Computed values

formula; case; method; remark; Ga segregation energy from the middle of the slab, negative values favourable [eV per Ga]
polar o-phase (Pca21) ZrO2 (100) film with 6 layers of metal ions and vacuum on both sides; polar axis: c, supercell: 1×2 (51 Å²), surfaces: bare, defects per supercell: 2 Ga_Zr + 1 V_O, dopant position: second cation layer; PBEsol on r2SCAN+rVV10 geometries; "the same calculation in r2SCAN+rVV10 missed its lab check; includes the doped film's leaving its phase; the doped film is only metastable with the dopants in the middle"; -0.667